## the second intermediate in the aqueous cleavage of the Ti-N bond of Ti(NH2)3-NHTi(NH2)3 (a cluster model of a nitrogen-rich nitride of Ti) by HF with H3O⁺, 3 further explicit waters, etchant at 1 mol/L, its parts already together, a path on which the metal first binds the new group; at this point: with the bond whole and a new group other than water on the metal
ωB97M-V/SMD//B3LYP-D4 results
Ti–N(leaving group) Wiberg bond index: 0.51
IAO charge on the central Ti atom: 1.43 e
IAO-derived partial atomic charge on the N being displaced: -0.90 e

## beta-Si3N4, C dopant on a N site, N site with Si coordination number 3 and average bond distance 1.73 Å, supercell moment 0 μB for charge +1, 1 μB for charge 0
HSE06 + one-dimensional multiphonon theory results
remark: one vibration describes it poorly; such values missed their lab check badly, and real capture can be far faster
direct NMP hole capture cross section, 300 K, charge state 0: 3.9e-14 cm²
direct NMP hole capture cross section, 150 K, charge state 0: 5.8e-14 cm²
direct NMP hole capture cross section, 450 K, charge state 0: 3e-14 cm²
hole capture coefficient Cp at 300 K by direct multiphonon capture, initial charge state 0: 4.5e-07 cm³/s
thermal activation energy of σp near 300 K, hole capture by the defect in charge state 0: -0.02 eV

## amorphous In-Ga-Zn oxide (In:Ga:Zn = 3:1:2), O atom (bonded to 3 In and 1 Zn; 3.72 Å from the defect) at interstitial H (charge +1; as a hydroxyl; nearest metals Zn at 2.4 Å, In at 2.5 Å, In at 2.7 Å, Ga at 3.0 Å and In at 3.0 Å)
HSE06 on r2SCAN geometries results
remark: such values missed their lab check; a learned potential made the glass; the sign means little, as η is near 1
NQCC C_Q for ¹⁷O: 2.68 MHz

## heavily beryllium-doped GaAs (F-43m, 1.4×10²¹ dopant atoms/cm³ on 6.25% of the gallium sites), neutral dopants arranged periodically, fixed undoped r2SCAN cell, without spin-orbit interaction
LAK on r2SCAN geometries results
remark: the same calculation in HSE06 missed its lab check
theoretical band-gap change ΔEg for jellium hole doping of the pure host to the same carrier concentration: 0.001 eV
blue shift of the absorption edge of the undoped host at the same hole concentration in jellium: 0.626 eV
hole optical effective mass (undoped host, same hole concentration, jellium background): 0.456 m₀
bare plasma frequency ωp of the pristine host at equal hole density in a uniform neutralising background: 2.04 eV

## gaseous SiEt, name: ethylsilicon
ωB97M-V without VV10//ωB97X-D3(BJ) results
dipole moment: 1.13 D

## InGaZnO4 (space group P2/m), complex of a N dopant on an O site and the In vacancy, Ga and Zn ordered in rows, charge +4, C1 symmetry, local vibrational mode: the highest of 5
PBEsol at r2SCAN's lattice results
remark: its lab check passed, but had no case like this; the structure may be metastable in r2SCAN
harmonic vibrational frequency: 1485 cm-1

## OH-terminated α-cristobalite SiO2(101) bearing 4.9 single Si–OH groups per square nanometer, N atom (in C6H19AlN3; bonded to 2 C and Al; accepting an H bond from O) of reacted Al(NMe2)3 (turned into C6H19AlN3 (with H from the slab, on O)), adsorbate coverage of 0.61 per nm²
HSE06 ΔSCF on r2SCAN+rVV10 geometries results
remark: its lab check passed, but had no case like this; other products may be lower
binding energy Eb of the nitrogen 1s level with respect to the vacuum level of the surface without adsorbates (calibrated to one measured line): 403.92 eV

## unmodified ruthenium (0001), ordered monolayer of the alcohol C18H38O (R-OH → RO* + ½ H2, R = octadecyl)
rev-vdW-DF2 results
remark: this kind of calculation missed its lab check
surface coverage that minimizes the energy per molecule (out of 3.97, 4.54 and 5.29): 3.97 molecules/nm²

## InAs (space group F-43m), Be_In at the ISF on the (111) plane, in the q = -1 charge state
r2SCAN (VASP) results
net atomic charge of Be from Bader analysis, site nearest the fault plane: 1.5 e
minimum Be–As separation for the site nearest the fault plane: 2.340 angstrom
Be off-site displacement (site nearest the fault plane): 0.01 angstrom
Bader charge on Be in the bulk-like region far from the fault: 1.5 e
shortest Be–As bond length far from the fault: 2.340 angstrom
off-site shift Δr(Be) at a site remote from the fault: 0.01 angstrom

## scandium-doped AlN, hexagonal BN-like polymorph with planarity enforced, 16.7% cation-site doping, cell and ions relaxed to zero stress, single Al40Sc8N48 SQS cell
DFT (PBEsol) results
remark: not checked against measurements
E − Ewz: 105.3 meV per formula unit

## reaction Ni(tmeda)* → Ni* + tmeda* on Si-terminated NiSi2(111), tmeda: tetramethylethylenediamine
harmonic transition-state theory on rev-vdW-DF2 results
remark: this method missed its lab check on barriers
base-10 logarithm of the forward reaction rate constant in s⁻¹ at 200 °C: 7.9
base-10 logarithm of the forward reaction rate constant in s⁻¹ at 300 °C: 8.7
base-10 logarithm of the forward reaction rate constant in s⁻¹ at 400 °C: 9.4
log10 of the site-normalized backward rate constant in s⁻¹ at unit coverages, 300 °C: 9.9

## amorphous Ga2O3, O atom (bonded to 3 Ga; 3.06 Å from the defect) at an O vacancy holding two H (charge +2; as one H on metal and a hydroxyl; the missing O was bonded to 4 Ga; nearest metals Ga at 1.8 Å, Ga at 2.1 Å, Ga at 2.2 Å, Ga at 2.4 Å and Ga at 3.3 Å)
HSE06 on r2SCAN geometries results
remark: such values missed their lab check; a learned potential made the glass
NQCC C_Q for ¹⁷O: 6.64 MHz

## SiO2 on Si(001) (model 4), O atom (bonded to 2 Si at 1.63 to 1.64 Å with an angle of 138°; 3.2 Å from the defect's centre; 0.1 Å into the Si from the interface) at a Si dangling bond (backed by three Si, a centre of the Pb family) (charge 0; spin moment 1 μB; 1.3 Å into the Si from the interface) in a stack
r2SCAN ΔSCF on HSE06 geometries results
remark: atoms' shifts narrowly missed their lab check; one small model of the interface; the mean of any spin-split line; includes this model's interface dipole
ΔEB(O 1s) referenced to the average line position inside the a-SiO2 layer without the defect: -1.13 eV

## O-site vacancy in 1:1 In:Ga amorphous oxide (cation atomic ratio), realization no. 4 of the 180-atom cell, electron chemical potential at the CBM, atomic reference ½O2
DD-PBE0 results
remark: a learned potential made the glass; not checked against measurements; corrected for the glass's own relaxation
combined formation (lowest) and long-range migration energy, E_f + Eb, in the +2 charge state: 4.54 eV

## TiBr(ads) on TiN(100) with N/Ti termination
rev-vdW-DF2 results
remark: this method missed its lab check
formation energy referenced to solid Ti and gas-phase HBr and H2: -0.66 eV

## a free-standing (101) film of 6 cation layers cut from polar orthorhombic (Pmn21) HfO2, indexed on a 3.4 × 5.1 × 3.8 Å cell, 1×2 cell, with 1 × (O²⁻ added on the positive face and O²⁻ taken off on the negative face) per 52 Å² cell
PBEsol on r2SCAN+rVV10 geometries results
remark: not checked against measurements; includes the effect of the field from its faces' net charge; it may have no barrier to the lower form; only metastable
surface excess energy per unit area relative to the parent crystal, averaged over both sides: 1.800 J m⁻²
relative energy with the bulk monoclinic (P21/c) phase set to zero: 604.4 meV per cation

## wurtzite AlN (space group P63mc), Y on Al's site next to a vacancy of Al, net spin 2 μB at charge +1 and 3 μB at charge 0, in a metastable form at charge 0
DD-r2SCAN results
remark: the same atoms are lower as another defect; a lower electronic state was found; from an extrapolated curve; such barriers missed their lab check, and real ones can be far lower
classical hole capture barrier at charge 0 from the configuration coordinate diagram: 1.55 eV

## the gas-phase reaction Sn(iPr)(NMe2)3 + NH3 → Sn(iPr)(NH2)(NMe2)2 + HNMe2
transition-state theory on ωB97M(2)//PBE0-D3(BJ) results
remark: not checked against measurements; the barrier from the reactants' complex may be much higher
lg(k′/s⁻¹) at 200 °C and 100 Pa coreactant partial pressure, pseudo-first-order: -3.8
lg(k′/s⁻¹) at 300 °C and 100 Pa coreactant partial pressure, pseudo-first-order: -2.7
lg(k′/s⁻¹) at 400 °C and 100 Pa coreactant partial pressure, pseudo-first-order: -1.9

## tetragonal (P42/nmc) phase of ZrO2 doped with Ni on 9.38% of cation sites, with 4.69% of the O sites vacant for charge compensation, cell and ions relaxed to zero stress, single Zr29Ni3O61 SQS cell
DFT-LDA results
remark: not checked against measurements
theoretical band gap Eg (counting any defect levels): 0.5 eV

## near-interfacial V_O in model 2 of an amorphous SiO2/InGaZnO4 bilayer, both layers amorphous, 5.4 Å into the amorphous SiO2 from interface 1, total charge 0, reaction: Si-Si + a free H atom → Si• + H-Si, or a bridge of H
RPBE results
remark: one path at one site in one model; a doubtful saddle; no saddle lies above both ends; not checked against measurements
reverse energy barrier: 1.19 eV

## polar orthorhombic (Pca21) Hf0.5Zr0.5O2 with Y on 18.8% of the cation sites and compensating vacancies on 4.69% of the O sites, stress-free, one quasi-random Hf13Zr13Y6O61 cell
r2SCAN+rVV10 results
remark: not checked against measurements; the polar phase is strongly distorted; a more distorted form of the stress-free polar phase is lower
mean electronic dielectric constant: 4.66

## α-LiBi
DFT (r2SCAN) results
remark: not checked against measurements
(ρ₀λ)_a, constant mean free path: 8.40 ×10⁻¹⁶ Ω m²
resistivity–mean free path product for transport along c, constant-λ approximation: 16.9 ×10⁻¹⁶ Ω m²
directionally averaged resistivity–mean free path product, constant-λ approximation: 10.1 ×10⁻¹⁶ Ω m²

## wurtzite-type ZnO with magnesium substituted on 33.3% of the cation sites, (0001)-oriented film at +1% epitaxial strain, biaxial, one Zn32Mg16O48 special quasirandom structure, uniform switching through the hexagonal layered (h-BN-type) phase
DFT-LDA results
switched charge density along c divided by two (Ps): 80.1 μC/cm2

## CH2N/β-Mo2N(001) (mixed Mo/N termination)
optB88-vdW//rev-vdW-DF2 results
remark: the same calculation in rev-vdW-DF2 missed its lab check
reaction energy to form it from the gases CH4, NH3 and H2: 0.30 eV

## reaction SiN(CH3)2* → N(CH3)2* + Si* on Si-terminated PtSi(011) (axes b < a < c)
r2SCAN+rVV10//rev-vdW-DF2 results
remark: the same calculation in rev-vdW-DF2 missed its lab check
barrier height from the adsorbed reactant to the transition state: 0.27 eV

## amorphous ternary oxide containing indium and zinc in a mole ratio of 1 to 5, O atom (neighbours In at 2.10 Å (which has 5 O), Zn at 2.12 Å (4 O), In at 2.15 Å (6 O), In at 2.18 Å (5 O); 2.73 Å from the defect) at interstitial H (charge -1; as H on metal; nearest metals Zn at 1.7 Å, Zn at 1.9 Å, In at 2.5 Å, Zn at 2.6 Å and Zn at 2.7 Å)
HSE06 ΔSCF on r2SCAN geometries results
remark: not checked against measurements; a learned potential made the glass; usually not the lowest form at this charge; without the cell's charged background, about 0.2 eV higher per unit of positive charge
O 1s chemical shift in binding energy, referenced to the average of all O sites in the defect-free film: 0.41 eV

## Si(110) surface with all other surface sites capped by H, reaction Si2H6(g) → SiH3* + SiH3* (dissociative adsorption) at two bonded surface atoms (bare Si and bare Si), 1.25 nm² supercell
RPBE//r2SCAN+rVV10 results
remark: r2SCAN+rVV10 missed its lab check on barriers
Ea from the adsorbed state: 0.45 eV
energy of the transition state above the separated reactants: 0.63 eV
barrier for the reverse reaction: 2.14 eV
ΔE‡_overall, largest rise from any state to a subsequent one: 0.63 eV

## GaSb, N in an interstitial position, chemical potentials referenced to the elemental phases
rev-vdW-DF2 with HSE06 band edges results
remark: an unsure finite-size correction; a lower state may be missing; not checked against measurements
formation energy ΔEf with the Fermi level at the center of the bandgap: 2.34 eV
defect charge state q (EF at midgap): -1 e

## dissociation of adsorbed CHC into adsorbed C2 and H on Ni(111)
rev-vdW-DF2 results
transition-state C–H bond length for the bond being broken: 1.46 angstrom
rigid-slab imaginary frequency at the first-order saddle point, given as a positive number: 881 cm-1
net adsorbate charge at the transition state from Bader analysis: -0.84 e
E_ZPE(TS) − E_ZPE(IS): -0.17 eV

## Sr-doped polar orthorhombic ZrO2 (Pca2₁) with Sr on 6.25% of cation sites and charge-compensating vacancies on 3.12% of O sites, cell and ions relaxed to zero stress, single Zr30Sr2O62 SQS cell
r2SCAN+rVV10 results
unit-cell volume per cation site: 34.42 Å3
d_polar, anion average, referenced to fluorite sites: 0.277 angstrom

## wurtzite Al0.67Sc0.33N with Ca on 18.8% of the cation sites and compensating vacancies on 6.25% of the N sites, stress-free, one quasi-random Al23Sc16Ca9N45 cell
r2SCAN+rVV10 results
ECN(N): 3.5
average first-shell bond length of N: 1.982 angstrom

## one Sb atom on a perfect, vacancy-free 1H-WSe2 ML sheet (freestanding), transition state for permeation through the layer
r2SCAN+rVV10 results
energy penalty for distorting the sheet: 8.01 eV